DFT results

r²SCAN predicts that orthorhombic BaSr3Ca2 (Cmcm) has a plasma frequency of 1.63 eV, a root-mean-square Fermi velocity of 2.99 ×10⁵ m/s, a ρ_0λ product of 59.1 ×10⁻¹⁶ Ω m², a plasma frequency along the direction where it is lowest of 1.55 eV, a largest principal plasma frequency of 1.75 eV and a ρλ product along the best axis of 51.9 ×10⁻¹⁶ Ω m².

r²SCAN predicts that Mn3Pd12Sb (P4/mmm) has a plasma frequency of 3.44 eV, a root-mean-square Fermi velocity of 3.36 ×10⁵ m/s, a ρ_0λ product of 17.1 ×10⁻¹⁶ Ω m², a plasma frequency along the direction where it is lowest of 2.84 eV, a largest principal plasma frequency of 3.70 eV and a ρλ product along the best axis of 14.9 ×10⁻¹⁶ Ω m².